According to DFT-PBEsol, wurtzite MgO in #186 (at p = 4.5 GPa) has a static dielectric constant of 6.7. As measured, MgO (Fm-3m) at ambient pressure has a static permittivity of 9.8 (at 10 GHz).

According to DFT-PBEsol, K3ClI2 in #164 ((11-20) biaxial strain, ε_∥ = +2.4%, ε_⊥ = 0) has a static dielectric constant of 6.3.

At the DFT-PBEsol level, La2O2Se in #164 ((10-10) biaxial strain, ε_∥ = +1%, ε_⊥ = 0) shows a static dielectric constant of 17.1.

At the DFT-PBE level, YInN2 in #129 ((001) plane strained biaxially by +0.75%) (remark: doubtful) shows a static dielectric constant of 98.8.